compound	space group	method	TDDFT absorption depth at 30.4 nm [nm]	TDDFT absorption depth at 58.4 nm [nm]	TDDFT reflectance at 30.4 nm [%]	TDDFT reflectance at 58.4 nm [%]
IrAl3	P63/mmc	DFT (LDA)	28.7	25.0	0.55	8.8